monoclinic Sr₂SiS₄ in P2₁/m by r2SCAN => density 3.19 g/cm³, cohesive energy 4.69 eV/atom; vs measured: density 3.23 g/cm³ (monoclinic, X-ray density)
KSb4F13 in I4/m by r²SCAN+D3 => density 4.61 g/cm³, energy above competing phases 64 meV/atom; vs measured: KSb4F13 (I-4): density 4.32 g/cm³ (measured density)
cubic Ba₂LuPaO₆ in Fm3̄m by r2SCAN => density 7.78 g/cm³, energy above competing phases -44 meV/atom, cohesive energy 6.81 eV/atom
tetragonal Mn₃Zn in P4/mmm by r2SCAN => density 6.57 g/cm³, energy above competing phases 22 meV/atom, cohesive energy 2.82 eV/atom, states at Fermi level 0.53 per eV per atom